DFT results

GeBiSbTe4 (R3m, rhombohedral), sheet, layer number N = 1 by rev-vdW-DF2 (remark: doubtful) -> E<sub>vac</sub> − E<sub>CBM</sub> 5.01 eV
rock-salt strontium oxide(001) surface (No. 225), film 10.4 angstroms in thickness by HSE06@PBE -> E<sub>vac</sub> − E<sub>CBM</sub> 1.06 eV; vs experimental value: SrO (Fm-3m): electron affinity 1 eV
AlGaNP(11-20) surface (No. 156), film 5.3 angstroms in thickness by DFT-PBE -> E<sub>vac</sub> − E<sub>CBM</sub> 4.40 eV
cadmium chloride (No. 166), two-dimensional (2D) nanosheet, 2-layer by r2SCAN+D3(BJ) -> E<sub>vac</sub> − E<sub>CBM</sub> 3.89 eV
rutile ZnF2 (P42/mnm), (110) surface, 6.8 Å film by DFT-PBE -> E<sub>vac</sub> − E<sub>CBM</sub> 5.12 eV
K3P (P63/mmc), (0001) surface, 20.3 Å film by DFT-HSE06 -> E<sub>vac</sub> − E<sub>CBM</sub> 1.67 eV
GaAlN<sub>2</sub> (gallium aluminum nitride), (11-20) slab, approx. thickness 8 Å, In instead of the outermost Ga by DFT-PBE -> E<sub>vac</sub> − E<sub>CBM</sub> 3.92 eV
MgCd<sub>4</sub>Se<sub>5</sub> (magnesium cadmium selenide) (No. 160), (11-20) surface plane, film 6.5 angstroms in thickness by PBEsol+D3 -> E<sub>vac</sub> − E<sub>CBM</sub> 3.91 eV
clausthalite (lead selenide), (110) surface plane, film 4.4 angstroms in thickness by DFT-PBE -> E<sub>vac</sub> − E<sub>CBM</sub> 3.26 eV; vs experimental value: PbSe (Fm-3m): electron affinity 4.2 eV
corundum-type indium oxide(0001) surface, film 14.6 angstroms in thickness by PBEsol+D3(BJ) -> E<sub>vac</sub> − E<sub>CBM</sub> 5.17 eV; vs experimental value: In2O3 (Ia-3): electron affinity 4.5 eV
TiO2 (Pnma), (010) surface, 7.5 Å film by HSE03 -> E<sub>vac</sub> − E<sub>CBM</sub> 4.16 eV; vs experimental value: TiO2 (rutile, P42/mnm): electron affinity 4 eV (single crystal, vacuum-reduced n-type, derived using Au work function 4.9 eV, Au Schottky barrier height)
Al5P2As3 (R3m), (11-20) surface, 8.0 Å film by PBE+D4 -> E<sub>vac</sub> − E<sub>CBM</sub> 4.26 eV
Sn<sub>2</sub>GeSi(11-20) surface (No. 156), 8.6 Å film with H-terminated surfaces by DFT-PBEsol -> E<sub>vac</sub> − E<sub>CBM</sub> 3.51 eV
Au<sub>2</sub>K<sub>2</sub>GeSe<sub>4</sub>(010) surface (No. 70), film 10.5 angstroms in thickness by DFT-r2SCAN -> E<sub>vac</sub> − E<sub>CBM</sub> 3.59 eV
GeTiO<sub>3</sub>, two-dimensional (2D) nanosheet by DFT (LDA) -> E<sub>vac</sub> − E<sub>CBM</sub> 4.10 eV
MgTe<sub>3</sub> (magnesium telluride) (No. 113), (100) surface plane, film 7.8 angstroms in thickness by DFT-PBEsol (remark: doubtful: the cells may differ in a second way, such as a distortion that only some of them made, so their differences needn't come from the stated change) -> E<sub>vac</sub> − E<sub>CBM</sub> 4.61 eV
α-quartz germanium dioxide(0001) surface (No. 152), film 11.2 angstroms in thickness by DFT-r2SCAN -> E<sub>vac</sub> − E<sub>CBM</sub> 4.86 eV
WSSe (R3m), sheet, 2 layers by DFT-r2SCAN (remark: doubtful) -> E<sub>vac</sub> − E<sub>CBM</sub> 4.62 eV
Cd3SSeTe (Imm2, orthorhombic), (1 0 0) surface plane, 6.6 Å thin film by DFT-r2SCAN -> E<sub>vac</sub> − E<sub>CBM</sub> 4.03 eV
chalcopyrite MgSnAs2 (I-42d), (110) surface, 4.3 Å film by DFT-r2SCAN -> E<sub>vac</sub> − E<sub>CBM</sub> 4.12 eV
Ga<sub>2</sub>AlP<sub>3</sub> (gallium aluminum phosphide) (No. 119), (100) surface plane, film 3.9 angstroms in thickness by DFT-PBEsol -> E<sub>vac</sub> − E<sub>CBM</sub> 3.80 eV
PdPtSe<sub>2</sub>S<sub>2</sub> (No. 7), two-dimensional (2D) nanosheet, 2-layer by HSE06@PBE -> E<sub>vac</sub> − E<sub>CBM</sub> 4.38 eV
BaPbH<sub>6</sub> (barium lead hydride) (No. 166), (11-20) surface plane, film 7.2 angstroms in thickness by PBE+D3(BJ) -> E<sub>vac</sub> − E<sub>CBM</sub> 4.14 eV